DFT results

We ran DFT-r2SCAN on the bound P–vacancy pair, with the vacancy on the Ir site, in orthorhombic iridium monosilicide (space group Pnma) (P next to 5 Ir, one Si atom moved from its own site to a site of Ir) (remark: not checked against measurements; the lowest interstitial has a host atom off its site, which may take a high barrier to reach; in the undisturbed crystal it would dissolve less, bind to vacancies more strongly and perhaps move faster) and found that its interstitial P–vacancy binding energy without zero-point correction (positive = attractive) is 1.87 eV and its E<sub>b</sub> of interstitial P to the vacancy (with ZPE, E<sub>b</sub> > 0 for attraction) is 1.87 eV.